First-principles data

Within PBEsol, the (010) surface plane of ordered TaAs₀.₅P₀.₅ in Imm2 (film thickness 8.5 Å) is found to have a work function of 4.8 eV. Within LDA, the (100) surface plane of YB₄ in P4/mbm (film thickness 7.0 Å) is found to have a work function of 3.9 eV. In the lab, YB4 (phase not stated) shows a work function of 3.2 eV (1530 to 1890 K, Richardson value, powder cathode on Ta after conditioning, thermionic emission). The (100) surface plane of Mo₂WTa₂ in C2/m (film thickness 6.5 Å) was studied in PBEsol, where its work function equals 3.7 eV. The (001) surface plane of MnS₂ in Pa3̄ (film thickness 5.4 Å) was studied in r2SCAN, where its work function equals 4.4 eV.